First-principles data

| Compound | Symmetry | Method | Result |
|---|---|---|---|
| C26H24Cl2N8NiO10S2 | P-1 | r2SCAN+rVV10 | occupation n_2p per N atom 3.4; band center ε_2p − E_VBM of occupied N states -4.47 eV; occupation n_1s per H atom 0.6; band center ε_1s − E_VBM of occupied H states -5.75 eV; occupation n_3p per S atom 3.7; band center ε_3p − E_VBM of occupied S states -4.25 eV |
| Al₆C₃N₂ | R3̄m | r2SCAN | occupation n_3p per Al atom 1.1; mean energy of the filled aluminum 3p states measured from the Fermi level -5.71 eV; occupation n_2p per C atom 4.0; mean energy of the filled carbon 2p states measured from the Fermi level -3.61 eV; occupation n_2p per N atom 4.5; mean energy of the filled nitrogen 2p states measured from the Fermi level -5.14 eV |
| LaMoBO6 | P21/c | r2SCAN | occupation n_5d per La atom 1.0; band center ε_5d − E_VBM of occupied La states -2.66 eV; occupation n_4f per La atom 0.2; band center ε_4f − E_VBM of occupied La states -1.65 eV; occupation n_4d per Mo atom 3.4; band center ε_4d − E_VBM of occupied Mo states -3.59 eV |
| La₂Cu₃AuSn₄ | P4̄m2 | r2SCAN | occupation n_5d per La atom 2.2; mean energy of the filled lanthanum 5d states measured from the Fermi level -2.32 eV; occupation n_4f per La atom 0.2; mean energy of the filled lanthanum 4f states measured from the Fermi level -1.57 eV; occupation n_3d per Cu atom 9.7; mean energy of the filled copper 3d states measured from the Fermi level -3.30 eV |
| Hf₁₂TiAl₃ | P4/mmm | r2SCAN | occupation n_5d per Hf atom 3.1; mean energy of the filled hafnium 5d states measured from the Fermi level -1.68 eV; occupation n_3d per Ti atom 2.7; mean energy of the filled titanium 3d states measured from the Fermi level -1.25 eV; occupation n_3p per Al atom 2.4; mean energy of the filled aluminum 3p states measured from the Fermi level -2.63 eV |
| PtTe2 | R-3m | r2SCAN+rVV10 | occupation n_5d per Pt atom 8.8; mean energy of the filled platinum 5d states measured from the Fermi level -4.34 eV; occupation n_5s per Te atom 1.9; mean energy of the filled tellurium 5s states measured from the Fermi level -11.86 eV; occupation n_5p per Te atom 4.1; mean energy of the filled tellurium 5p states measured from the Fermi level -3.57 eV |
| Sc₃CF₃ | R3̄ | r2SCAN+rVV10 | occupation n_3d per Sc atom 1.6; mean energy of the filled scandium 3d states measured from the Fermi level -3.65 eV; occupation n_2p per C atom 3.5; mean energy of the filled carbon 2p states measured from the Fermi level -3.18 eV; occupation n_2p per F atom 5.6; mean energy of the filled fluorine 2p states measured from the Fermi level -8.36 eV |
| Pd₃AuGa₄ | R3 | r2SCAN | occupation n_4d per Pd atom 9.3; mean energy of the filled palladium 4d states measured from the Fermi level -3.88 eV; occupation n_5d per Au atom 9.5; mean energy of the filled gold 5d states measured from the Fermi level -5.82 eV; occupation n_4s per Ga atom 1.1; mean energy of the filled gallium 4s states measured from the Fermi level -7.15 eV |
| CaRhAl₄ | Pmma | r2SCAN | occupation n_4d per Rh atom 8.6; mean energy of the filled rhodium 4d states measured from the Fermi level -3.26 eV; occupation n_3p per Al atom 2.3; mean energy of the filled aluminum 3p states measured from the Fermi level -3.12 eV |
| C20H15NO | P-1 | r2SCAN+rVV10 | occupation n_2p per C atom 2.8; band center ε_2p − E_VBM of occupied C states -5.24 eV; occupation n_1s per H atom 0.7; band center ε_1s − E_VBM of occupied H states -6.23 eV; occupation n_2p per O atom 4.6; band center ε_2p − E_VBM of occupied O states -3.57 eV |
| YCu₄Au | F4̄3m | r2SCAN | occupation n_4d per Y atom 2.5; mean energy of the filled yttrium 4d states measured from the Fermi level -2.86 eV; occupation n_3d per Cu atom 9.8; mean energy of the filled copper 3d states measured from the Fermi level -3.03 eV; occupation n_5d per Au atom 9.6; mean energy of the filled gold 5d states measured from the Fermi level -4.83 eV |
| C₁₄H₁₄N₄O₃S | P2₁ | r2SCAN+rVV10 | occupation n_2p per C atom 2.6; band center ε_2p − E_VBM of occupied C states -5.28 eV; occupation n_1s per H atom 0.6; band center ε_1s − E_VBM of occupied H states -6.56 eV; occupation n_2p per O atom 4.7; band center ε_2p − E_VBM of occupied O states -3.17 eV |
| SrGaAsO | P63mc | r2SCAN | occupation n_4p per As atom 4.0; band center ε_4p − E_VBM of occupied As states -2.04 eV; occupation n_2p per O atom 5.2; band center ε_2p − E_VBM of occupied O states -3.11 eV |
| Ce₂InS₅ | Pbam | r2SCAN | occupation n_5d per Ce atom 1.9; occupation n_4f per Ce atom 1.1; mean energy of the filled cerium 4f states measured from the Fermi level -0.79 eV; occupation n_5s per In atom 0.9; mean energy of the filled indium 5s states measured from the Fermi level -6.30 eV; occupation n_5p per In atom 1.5 |
| (NH₄)₂HPO₄ | P2₁/c | r2SCAN+rVV10 | occupation n_2p per N atom 4.3; band center ε_2p − E_VBM of occupied N states -6.56 eV; occupation n_1s per H atom 0.4; band center ε_1s − E_VBM of occupied H states -6.86 eV; occupation n_3p per P atom 1.1; band center ε_3p − E_VBM of occupied P states -4.54 eV |
| C₈H₆BCl₂N | P1̄ | r2SCAN+rVV10 | occupation n_2p per N atom 3.4; band center ε_2p − E_VBM of occupied N states -6.34 eV; occupation n_3p per Cl atom 5.1; band center ε_3p − E_VBM of occupied Cl states -3.18 eV |
| Zr₂Pd₂In | P4₂/mnm | r2SCAN | occupation n_5p per In atom 2.4; mean energy of the filled indium 5p states measured from the Fermi level -2.58 eV |
| C₁₂H₁₇NO₄ | C2/c | r2SCAN+rVV10 | occupation n_2p per C atom 2.8; band center ε_2p − E_VBM of occupied C states -4.56 eV; occupation n_1s per H atom 0.6; band center ε_1s − E_VBM of occupied H states -5.09 eV; occupation n_2p per O atom 4.7; band center ε_2p − E_VBM of occupied O states -2.61 eV |
| V₂RhIr₃ | Cmmm | r2SCAN | occupation n_3d per V atom 3.8; mean energy of the filled vanadium 3d states measured from the Fermi level -2.46 eV; occupation n_4d per Rh atom 8.2; mean energy of the filled rhodium 4d states measured from the Fermi level -3.47 eV; occupation n_5d per Ir atom 7.9; mean energy of the filled iridium 5d states measured from the Fermi level -3.63 eV |
| CaY | P-3m1 | r2SCAN | occupation n_4d per Y atom 2.1; mean energy of the filled yttrium 4d states measured from the Fermi level -0.88 eV |
| Ba₂Zn₂B₆O₁₃ | P1̄ | r2SCAN | occupation n_5p per Ba atom 5.9; band center ε_5p − E_VBM of occupied Ba states -10.69 eV; occupation n_3d per Zn atom 9.9; band center ε_3d − E_VBM of occupied Zn states -3.93 eV; occupation n_2p per B atom 1.1; band center ε_2p − E_VBM of occupied B states -5.14 eV |
| Ga₂AlSb₃ | I4̄m2 | r2SCAN+rVV10 | occupation n_4s per Ga atom 1.1; band center ε_4s − E_VBM of occupied Ga states -6.92 eV; occupation n_4p per Ga atom 2.0; occupation n_3p per Al atom 1.9; occupation n_5s per Sb atom 1.4; band center ε_5s − E_VBM of occupied Sb states -9.62 eV |
| LaRhGe₂ | Immm | r2SCAN | occupation n_5d per La atom 2.2; mean energy of the filled lanthanum 5d states measured from the Fermi level -2.62 eV; occupation n_4f per La atom 0.2; mean energy of the filled lanthanum 4f states measured from the Fermi level -1.74 eV; occupation n_4d per Rh atom 8.3; mean energy of the filled rhodium 4d states measured from the Fermi level -2.57 eV |
| BaSrCaFeO6 | F-43m | r2SCAN+U | occupation n_5p per Ba atom 5.9; mean energy of the filled barium 5p states measured from the Fermi level -10.42 eV; occupation n_3d per Fe atom 5.6; mean energy of the filled iron 3d states measured from the Fermi level -5.29 eV; occupation n_2p per O atom 5.1; mean energy of the filled oxygen 2p states measured from the Fermi level -1.97 eV |